crystal, system, theory, remark, "log10 of the site-normalised net rate (s⁻¹) at 250 °C, parallel reactions not considered", "log10 of the site-normalised net rate (s⁻¹) at 400 °C, parallel reactions not considered", "log10 of the site-normalised net rate (s⁻¹) at 550 °C, parallel reactions not considered"
a-SiO2 with a surface OH coverage of 4.1 per nm², "reaction MoF6 → MoF5* + F* at a full inhibitor layer of acetic acid (bound by AcOH + OH* → C2H3O2* + H2O; 3.4 per nm²), less one molecule per cell,, 1.45 nm² cell, gas at 10 Pa", transition-state theory on optB88-vdW//r2SCAN+rVV10, "not checked against measurements; an unconfirmed saddle; one patch of a glass that a learned potential made; the product can fall back, so it assumes a further step that takes 1 s; the slab has a lower form; with estimated vibrations", -12.4, -12.5, -12.6